DFT results

r²SCAN run on MgTi3C2N2 (I4/mmm) finished: ΔHf = -1.20 eV per atom
r²SCAN run on Gd4HfN5 (R-3m) finished: bulk elastic modulus = 180 GPa
r2SCAN+U run on Co2Sc3AlO8 (P4332) (remark: the magnetic order is undecided) finished: highest magnetic moment on any atom = 2.55 μ_B, magnetisation μ0M = 0.00 T, energy of the lowest non-ferromagnetic order relative to the ferromagnetic state = -4 meV per magnetic atom
r2SCAN+rVV10 run on Pu2C3-type diyttrium tricarbide finished: volume = 13.9 Å³ per atom